Relaxed structures from a DFT study of Mo on In's site in In2O3 (Ia-3); on the In site with 6 O at a mean 2.19 Å

They can include metastable forms, forms that only their symmetry keeps from distorting, and reference structures, such as a clean host or a free molecule. Many lattices were held, and may come from another functional. Learned potentials proposed many of the starting structures, and made any amorphous part.

A supercell with the defect (63 In, 1 Mo and 96 O atoms, charge +2, net moment 1 μB), relaxed in HSE06:
160
Lattice="0 -10.157 -10.157 0 -10.157 10.157 -10.157 0 10.157" pbc="T T T"
In -2.198 -10.158 -7.612
In -0.002 -7.663 -7.253
O -0.967 -11.577 -6.422
O -1.425 -8.824 -6.043
In -2.539 -12.35 -5.079
In -0.004 -10.163 -5.063
O -1.426 -13.89 -4.113
O -3.653 -8.825 -4.114
O -0.972 -6.5 -3.754
O -4.111 -11.577 -3.736
O -1.345 -11.125 -3.657
In -0.009 -12.68 -2.892
In -2.21 -15.22 -2.553
In -2.88 -10.159 -2.545
In -2.192 -5.082 -2.538
In -0.02 -17.754 -2.21
In -5.078 -12.696 -2.2
O -3.737 -14.261 -1.418
O -0.982 -13.796 -1.359
O -6.424 -11.102 -1.412
O -1.354 -9.183 -1.419
O -4.128 -8.707 -1.344
O -0.969 -3.646 -1.345
O -1.397 -16.564 -0.96
O -3.658 -11.491 -0.978
O -1.419 -6.416 -0.974
In -0.005 -15.188 -0.057
In -2.549 -13.037 0
In -7.618 -12.336 0
In -5.06 -10.16 -0.015
In -0.004 -10.165 -0.001
In -2.535 -7.949 -0.005
In -2.528 -2.88 -0.001
In -0.017 -0.003 0.014
In -5.073 -5.03 0.058
O -6.583 -8.687 0.901
O -3.659 -16.573 0.974
O -1.43 -11.508 0.975
O -3.681 -6.407 0.96
O -1.42 -1.334 0.977
O -0.952 -18.865 1.344
O -4.109 -13.803 1.344
O -0.988 -8.741 1.345
O -1.322 -14.293 1.408
O -6.05 -11.512 1.351
O -8.811 -11.103 1.412
O -3.773 -9.171 1.408
O -6.461 -6.065 1.369
O -1.341 -4.105 1.417
O -4.095 -3.639 1.358
In -0.012 -12.702 2.203
In -5.058 -7.597 2.21
In -0.001 -2.54 2.199
In -2.886 -15.238 2.538
In -2.203 -10.156 2.538
In -7.288 -10.184 2.575
In -2.868 -5.063 2.553
In -5.075 -12.695 2.887
In -5.07 -2.523 2.892
O -1.321 -16.224 3.621
O -6.417 -14.274 3.67
O -9.181 -13.816 3.733
O -0.976 -11.583 3.737
O -3.738 -11.124 3.651
O -8.812 -9.199 3.673
O -6.061 -8.75 3.686
O -4.105 -6.489 3.734
O -1.34 -6.055 3.656
O -6.396 -4.105 3.656
O -3.734 -0.968 3.656
O -4.107 -16.656 3.753
O -8.734 -6.428 3.996
O -3.653 -13.898 4.11
O -6.495 -11.511 4.114
O -1.421 -8.815 4.11
O -3.653 -3.732 4.113
In -2.539 -17.434 5.078
In -5.072 -15.233 5.097
In -0.005 -15.233 5.061
In -7.623 -13.041 5.075
In -2.539 -12.353 5.078
In -5.072 -10.16 5.078
In -0.009 -10.161 5.078
In -7.616 -7.961 5.071
In -2.539 -7.278 5.078
In -5.067 -5.071 5.092
In -0.011 -5.071 5.065
In -7.612 -2.884 5.081
O -1.425 -13.899 6.047
O -3.657 -8.815 6.047
O -6.512 -6.422 6.027
O -8.732 -11.5 6.053
O -6.501 -16.585 6.162
O -6.062 -13.819 6.431
O -4.102 -11.584 6.418
O -9.18 -8.725 6.416
O -0.974 -6.489 6.421
O -6.054 -3.659 6.424
O -6.422 -19.356 6.484
O -3.757 -16.224 6.535
O -8.84 -14.261 6.501
O -1.341 -11.124 6.505
O -6.419 -9.19 6.485
O -3.737 -6.055 6.5
O -8.819 -4.117 6.487
In -5.075 -17.821 7.25
In -0.004 -12.696 7.27
In -5.081 -7.622 7.272
In -7.325 -15.201 7.604
In -7.955 -10.161 7.619
In -2.875 -10.156 7.619
In -7.278 -5.081 7.617
In -5.067 -12.702 7.953
In -10.155 -7.618 7.959
O -3.756 -14.292 8.749
O -6.418 -11.162 8.734
O -1.306 -9.171 8.748
O -8.814 -6.051 8.74
O -8.774 -16.222 8.787
O -9.18 -11.594 8.821
O -4.091 -8.742 8.811
O -6.051 -6.498 8.805
O -9.185 -1.355 8.805
O -6.274 -16.906 8.995
O -6.505 -13.963 9.184
O -3.649 -11.509 9.182
O -8.738 -8.825 9.186
O -6.502 -3.717 9.186
O -8.654 -18.843 9.256
Mo -7.617 -17.484 10.157
In -7.617 -12.367 10.157
In -5.072 -10.168 10.158
In -2.544 -7.95 10.161
In -7.618 -7.28 10.157
In -10.147 -5.076 10.159
In -5.085 -5.077 10.155
O -8.73 -13.962 11.129
O -6.496 -8.825 11.127
O -8.734 -3.717 11.127
O -8.963 -16.903 11.319
O -6.055 -11.595 11.492
O -9.185 -6.498 11.509
O -8.818 -11.162 11.58
O -3.724 -9.184 11.575
O -6.421 -6.052 11.574
In -5.08 -7.618 12.354
In -7.911 -15.201 12.708
In -7.281 -10.16 12.694
In -7.957 -5.081 12.696
In -10.154 -7.622 13.041
O -8.816 -9.19 13.829
O -9.173 -13.819 13.883
O -6.055 -8.725 13.898
O -6.504 -11.499 14.26
O -8.723 -6.421 14.285
In -5.075 -10.163 15.22
In -7.62 -7.961 15.244
O -8.741 -11.511 16.199
O -9.174 -8.75 16.628
In -7.947 -10.184 17.739
